{"formula": "Hf2Ta3Mo3C8 (hafnium tantalum molybdenum carbide)", "sg": "P1, No. 1", "case": "neutral V(Mo) (site 1 of 3), 32-atom supercell, referenced to the pure elements", "xc": "GGA-PBEsol", "defect formation energy [eV]": 3.20}
{"formula": "Ti-Cu-Al compound Ti2CuAl3", "sg": "P3m1, No. 156", "case": "neutral V(Ti) (next to 6 Al and 6 Ti), 24-atom supercell, referenced to the pure elements", "xc": "DFT-LDA", "remark": "doubtful: it includes the strain energy of another functional's geometry", "defect formation energy [eV]": 2.58}
{"formula": "Ti4Nb3N7", "sg": "C2/m", "case": "neutral Ti vacancy (site 2 of 2), 42-atom cell, from the pure elements", "xc": "r²SCAN", "defect formation energy [eV]": 2.59}
{"formula": "BeZnSe2 (beryllium zinc selenide)", "sg": "P-4m2, No. 115", "case": "neutral Be(i), 32-atom supercell, referenced to the pure elements", "xc": "r2SCAN+D3(BJ)", "defect formation energy [eV]": 3.75}
{"formula": "La-Au-Ga compound La2AuGa7", "sg": "P-4m2, No. 115", "case": "neutral V(La), 30-atom supercell, referenced to the pure elements", "xc": "HSE", "remark": "doubtful: it includes the strain energy of another functional's geometry", "defect formation energy [eV]": 3.82}
{"formula": "Pt2NiCu5", "sg": "Pmmm", "case": "neutral Cu vacancy (site 4 of 4), 32-atom cell, from the pure elements", "xc": "vdW-DF-cx", "remark": "doubtful: it includes the strain energy of another functional's geometry", "defect formation energy [eV]": 1.81}
{"formula": "Ag-In compound AgIn2", "sg": "Fm-3m, No. 225", "case": "neutral V(In), indium-rich, 24 atoms/cell", "xc": "r²SCAN", "remark": "doubtful", "defect formation energy [eV]": 1.06}
{"formula": "Ti3Pt4Si4 (titanium platinum silicide)", "sg": "C2/m, No. 12", "case": "neutral V(Pt), 33-atom supercell, referenced to the pure elements", "xc": "PET-OMAD-S (machine-learned potential)", "defect formation energy [eV]": 1.95}
{"formula": "Ga4PAsSb2", "sg": "Pmm2", "case": "neutral As-on-Ga antisite (next to 2 P and 2 Sb), 32-atom cell, from the pure elements", "xc": "vdW-DF2", "remark": "doubtful: it includes the strain energy of another functional's geometry", "defect formation energy [eV]": 1.52}
{"formula": "ordered Ta0.125Nb0.875P", "sg": "Amm2, No. 38", "case": "neutral Ta(Nb) (site 2 of 5), 32-atom supercell, referenced to the pure elements", "xc": "GGA-PBEsol", "defect formation energy [eV]": 0.16}
{"formula": "Ca2Cu4ZnSi3", "sg": "P-4m2", "case": "neutral Cu-on-Si antisite (4-fold site), 30-atom cell, from the pure elements", "xc": "PET-OMAD-S (machine-learned potential)", "defect formation energy [eV]": 1.13}
{"formula": "RhPd2Cu5", "sg": "I4/mmm", "case": "neutral Rh-on-Pd antisite, 32-atom cell, from the pure elements", "xc": "SevenNet-l3i5 (machine-learned potential)", "defect formation energy [eV]": 0.61}
{"formula": "GeSi3C", "sg": "R-3m, No. 166", "case": "neutral C(Ge), 40-atom supercell, referenced to the pure elements", "xc": "HSE", "remark": "doubtful: it includes the strain energy of another functional's geometry", "defect formation energy [eV]": 4.90}
{"formula": "Y-Ta-Pt compound Y3TaPt12", "sg": "P4/mmm, No. 123", "case": "neutral Pt(Y) (site 2 of 2), 32-atom supercell, referenced to the pure elements", "xc": "HSE", "remark": "doubtful: it includes the strain energy of another functional's geometry", "defect formation energy [eV]": 5.14}
{"formula": "Fe9O10 (iron oxide)", "sg": "P-1, No. 2", "case": "neutral V(O) (site 4 of 5), iron-rich, 38 atoms/cell", "xc": "DFT-LDA", "remark": "not the ground state; doubtful: it includes the strain energy of another functional's geometry", "defect formation energy [eV]": 1.19}
{"formula": "La-Rh-Co-Ga compound LaRh2CoGa4", "sg": "R-3m, No. 166", "case": "neutral Rh(i), 32-atom supercell, referenced to the pure elements", "xc": "GGA-PBEsol", "defect formation energy [eV]": 0.51}
{"formula": "La3Rh9B2Ge", "sg": "P-3m1, No. 164", "case": "neutral V(B), 30-atom supercell, referenced to the pure elements", "xc": "r2SCAN+rVV10+SOC", "remark": "doubtful: it includes the strain energy of another functional's geometry", "defect formation energy [eV]": 1.55}
{"formula": "X2-Sc2SiO5", "case": "neutral Si(i), 32-atom supercell, referenced to the pure elements", "xc": "HSE", "remark": "doubtful: it includes the strain energy of another functional's geometry", "defect formation energy [eV]": 5.30}
{"formula": "TiNi9Sb2 (titanium nickel antimonide)", "sg": "P4/mmm, No. 123", "case": "neutral Sb(Ti), 48-atom supercell, referenced to the pure elements", "xc": "MACE-MPA-0 (machine-learned potential)", "defect formation energy [eV]": 1.46}
{"formula": "Ga2Al2AsSb3", "sg": "Pm, No. 6", "case": "neutral V(Ga) (site 2 of 4), 32-atom supercell, referenced to the pure elements", "xc": "r2SCAN+SOC", "remark": "doubtful: it includes the strain energy of another functional's geometry", "defect formation energy [eV]": 2.46}
{"formula": "Ta-Ru compound Ta2Ru3", "sg": "I4/mmm, No. 139", "case": "neutral V(Ta), ruthenium-rich, 25 atoms/cell", "xc": "vdW-DF-cx", "remark": "doubtful: it includes the strain energy of another functional's geometry", "defect formation energy [eV]": 2.80}
{"formula": "Sn3Si5C2Ge6", "sg": "P1, No. 1", "case": "neutral V(C) (next to 4 Si), 32-atom supercell, referenced to the pure elements", "xc": "rev-vdW-DF2", "remark": "doubtful: it includes the strain energy of another functional's geometry", "defect formation energy [eV]": -0.60}
{"formula": "RhPO5", "sg": "C2/c", "case": "neutral Rh vacancy, 28-atom cell, from the pure elements", "xc": "MACE-MPA-0 (machine-learned potential)", "defect formation energy [eV]": 7.06}
{"formula": "BaLaPd2Sb2 (barium lanthanum palladium antimonide)", "sg": "P-3m1, No. 164", "case": "neutral V(Pd), 24-atom supercell, referenced to the pure elements", "xc": "r²SCAN", "defect formation energy [eV]": 1.14}